With SCAN+rVV10, we obtain for the point defect V_Nb^{0} (next to 1 Ge, 4 Nb, 4 Ni and 4 Si) in Ni2Nb2GeSi (space group P4mm) (24-atom cell, from the pure elements) (remark: doubtful: it includes the strain energy of another functional's geometry) a formation energy of 3.5 eV.